First-principles data

| compound | symmetry | case | functional | remark | result |
|---|---|---|---|---|---|
| V2PdAu intermetallic | #123 | in the unit cell of V2PdCu | HSEsol | - | density of states within about 0.2 eV of the Fermi level 0.634 states/eV per atom; mean Fermi velocity 4.039 10⁵ m/s; shear modulus (Hill average) 142.7 GPa; Young's modulus (Hill average) 377.6 GPa; elastic constant C11 462.3 GPa; elastic constant C12 377.7 GPa |
| titanium chromium antimonide Ti6CrSb2 | #38 | 6 GPa | PBEsol | doubtful: the average over energy may be far from the value at the Fermi level itself, and can even change the other way | density of states within about 0.2 eV of the Fermi level 1.074 states/eV per atom |
| FeCo2Ni intermetallic | #119 | - | r2SCAN | - | density of states within about 0.2 eV of the Fermi level 0.696 states/eV per atom; mean Fermi velocity 4.047 10⁵ m/s; spin polarisation near the Fermi level -62.67 %; shear modulus (Hill average) 81.11 GPa; Young's modulus (Hill average) 215.2 GPa; elastic constant C11 253.3 GPa |
| Si7C | Pm | +3% biaxial strain in the (100) plane | GFN1-xTB (tight binding) | - | density of states within about 0.2 eV of the Fermi level 0.030 states/eV per atom; energy relative to the unstrained cell 17.96 meV/atom; mean in-plane stress, positive in tension 4.806 GPa |
| CaPt2Au4 intermetallic | #139 | -1.2% uniaxial deformation along [110] | HISS | - | density of states within about 0.2 eV of the Fermi level 0.269 states/eV per atom |
| Pt5Au intermetallic | #65 | - | BEEF-vdW | - | density of states within about 0.2 eV of the Fermi level 1.479 states/eV per atom |
| Nb2WCo4Ag intermetallic | #47 | +3% uniaxial deformation along [100] | PBEsol | - | density of states within about 0.2 eV of the Fermi level 0.908 states/eV per atom; energy relative to the unstrained cell 6.111 meV/atom; uniaxial stress, positive in tension 5.316 GPa |
| alpha-Bi | - | -0.75% uniaxial deformation along [11-20] | r2SCAN | doubtful: the k-mesh, or the interpolation on it, may be too coarse | density of states within about 0.2 eV of the Fermi level 0.073 states/eV per atom |